{"formula": "GaAlO3", "sg": "R-3", "xc": "an optimally tuned hybrid (PBE-based)", "tuned share of exact exchange at short range [%]": 29.5, "spread of the Wannier function that it's tuned on [Å²]": 1.00}
{"formula": "VF4", "sg": "Cmce", "xc": "r2SCAN+U+rVV10 fit to orders, Monte Carlo", "Néel temperature by the fit to orders [K]": 27}
{"formula": "Fe3VO6", "sg": "R-3", "case": "transition: Curie", "xc": "r2SCAN+U fit to orders, mean field", "mean-field Curie temperature by the fit to orders [K]": 920}
{"formula": "Mn6Cr2O9", "sg": "R-3", "case": "double counting: following, kelvin: 600", "xc": "PBEsol+DMFT at 600 K", "magnetic ions' share of the states at the poorer edge of the gap by DMFT, taken as 0 if there is no gap or a wide band sets it [%]": 40, "mean lasting moment of the Mn atoms by DMFT [μB]": 4.8}
{"formula": "AgAsTeO6", "sg": "P312", "xc": "r²SCAN", "density [g/cm³]": 5.82, "energy above competing phases [meV/atom]": -26, "cohesive energy [eV/atom]": 3.77}
{"formula": "CaIrSiO5", "sg": "C2/c", "xc": "r²SCAN", "volume [Å³ per atom]": 11.6}
{"formula": "ThU2Sb2N3", "sg": "P4/nmm", "xc": "r²SCAN", "density [g/cm³]": 9.95, "energy above competing phases [meV/atom]": 63, "cohesive energy [eV/atom]": 5.96, "states at Fermi level [per eV per atom]": 0.57}
{"formula": "Li2MnReO6", "sg": "R3", "xc": "r²SCAN", "density [g/cm³]": 5.84, "cohesive energy [eV/atom]": 5.09}